DFT results

## NiCo2SiGe (P-6m2)
DFT (PBEsol) results
resistivity ρ at 300 K: 15.2 uOhm cm

## Y2CoZnC (No. 123)
DFT (PBEsol) results
resistivity ρ at 300 K: 29.2 uOhm cm